First-principles data

tetragonal SbPS [No. 129]; rev-vdW-DF2 (remark: doubtful: it includes the strain energy of another functional's geometry); heat of formation: 0.03 eV/atom
tetragonal ZnCdGeSe<sub>4</sub> [No. 82], (001) biaxial strain, ε = -1.5%; TPSS; CBM effective mass: 0.14 m_0
orthorhombic Al<sub>3</sub>Au<sub>2</sub>PtZr<sub>2</sub>Hf [No. 38], (001) biaxial strain, ε = -1.5%; optB88-vdW; volume per atom: 18.0 A^3/atom
CaYCu2Sn2 [P-3m1]; DFT (PBEsol); bulk elastic modulus: 61 GPa
In4SiS3 [Fmmm]; DFT (PBEsol); calculated energy band gap: 0.00 eV
trigonal Bi<sub>2</sub>TiHf<sub>3</sub>As<sub>2</sub> [No. 164], 50% unlike-species pairs, P-3m1 ordering; vdW-DF3-opt1 (remark: doubtful: it includes the strain energy of another functional's geometry); ΔE relative to the P3m1 configuration: 0.104 meV per atom
orthorhombic Ir<sub>3</sub>CoLa<sub>2</sub>B<sub>4</sub>C<sub>2</sub> [No. 21]; DFT (r2SCAN); electronic density of states near the Fermi level (within about 0.4 eV): 0.534 states/eV per atom
Al3MoRu2 [P4/mmm], on the lattice of Ti3MoRu2; GAM; bulk elastic modulus: 141 GPa